r2SCAN+rVV10 predicts that the reaction O-H* + SiH3(NiPr2) → O-SiH3* + HNiPr2 (first ligand exchange) on dried amorphous SiO2, with strained, exposed Si and 1.4 free OH per nm² (1.45 nm² cell) (remark: not checked against measurements; a more strongly bound state lies off this path; may bind too strongly, as part of the slab is held; one patch of a glass that a learned potential made; the gas binds more strongly elsewhere, from where a barrier would be higher) has an E_ads before reaction (negative = bound) of -0.92 eV.
RPBE//r2SCAN+rVV10 predicts that the etch step SF6(g) → F (on 1 W) + SF5 (on 1 O) (SF6 breaking its S-F bond) on m-WO3(001), clean surface (1.08 nm² cell) (remark: not checked against measurements) has a reactant adsorption energy before reaction (negative means binding) of 0.34 eV, an energy of reaction, separated reactants to product of 0.94 eV and a reaction energy of the same dissociation from separated reactants to the lowest-energy product found (bonding may differ from the equation) of 1.07 eV.